First-principles data

[rev-vdW-DF2] dried amorphous SiO2 surface exposing strained silicon atoms and bearing 1.4 free OH groups per square nanometer, band of the symmetric Hf-Cl stretch of Cl bonded to Hf (one mode per cell) at the reacting site after the step O-H* + HfCl4 → O-HfCl3* + HCl, 1.5 nm² per periodic cell (remark: not checked against measurements; one small patch, and a learned potential made the glass; the product may have lower forms): infrared intensity (per cell, field normal to the surface) = 0.0 km/mol
[r2SCAN+rVV10] Si(100)-(2×1), with one H on each dimer atom, band of the symmetric C-H stretch of CH2 bonded to two C (mixed with the symmetric C-H stretch of CH2 bonded to C and Si; one mode per cell) at the reacting site after the step Si-H* + Si(nPr)Cl3 → Si-Si(nPr)Cl2* + HCl, 1.2 nm² cell (remark: not checked against measurements; this method's intensities are noisy on Si and Ge, and weak ones by twofold or more; the product may have lower forms): infrared intensity (per cell, field normal to the surface) = 3.9 km/mol